Computed values

Compound	Case	Method	Remark	Result
interstitial H near the interface of HfO2 on Si(001)	0.5 Å into the Si from interface 2, the lower (001) face of Si against HfO2, bonded to 1 O at charge +1, bonded to 2 Hf at charge -1, Fermi level at the VBM of Si, against H2 molecules	r2SCAN	one site in one model; not checked against measurements	formation energy (charge 0) 1.50 eV
substitutionally S-doped InAlP2 (P-4m2, 6.25% of P sites, 1.4×10²¹ cm⁻³)	periodically doped ordered alloy, neutral impurities, r2SCAN cell parameters from before doping, excluding SOC	r2SCAN	not checked against measurements; the Fermi level is uncertain; the sampled k-points may miss some valleys	Fermi level above the conduction band edge 0.370 eV